Calculated properties

Task: estimate the r2SCAN+rVV10 result for MoF6 on non-crystalline Si3N4 with surface densities of 4.3 NH2 and 4.3 NH per nm² (coverage 0.86 per nm², intact) (remark: the gap nearly closes, so it's sensitive to the cell and method; one small patch, and a learned potential made the glass; the surface is metastable, as it has a lower form; at best metastable, as a reacted form is lower in r2SCAN+rVV10).
Answer: adsorbate net charge from Bader analysis -0.38 e and vacuum level shift ΔE_vac due to adsorption 1.04 eV

Task: estimate the PBEsol + Landauer transport result for the bcc Mo(110)/B/bcc Mo(110) junction with 12.5 B atoms per nm² (listed from the bottom up, close-packed rows parallel) (remark: the same calculation in r2SCAN missed its lab check on sharp joins of pure metals; an idealized interface).
Answer: specific resistance 1.67 fΩ m², 1 − T̄ (T̄ = mean electron transmission probability) 66.6 % and area-normalized Landauer conductance 0.3989 ×10¹⁵ S/m²